- Pt₅CuZn₄ (P4/mmm, #123): PET-OMat-S (machine-learned potential) softest optical mode frequency at q = 0 (negative if unstable) 41.38 cm⁻¹
- C₈H₅NiS₅ (P2₁, #4), at 3 GPa: r2SCAN+D3(BJ) d_max from Ni to its first coordination shell 2.120 Å, volume change -13.47 %
- I (I4/mmm, #139): GW (G0W0 from PBE) (remark: doubtful) average Fermi velocity 13.08 10⁵ m/s
- Hg₃CdS₂Se₂ (R3̄m, #166): DFT-r2SCAN volume 22.3 Å^3/atom